Calculated properties

Calculations on Mn2Cu3Ni3 (space group P4mm) (on the lattice of Mn2Pt3Ni3) with DFT (PBEsol) yield a largest local magnetic moment (spin contribution) of 3.553 μB.
With DFT (PBEsol), we obtain for NdLiOS (space group P4/nmm, no. 129) a largest local magnetic moment (spin contribution) of 2.844 μB.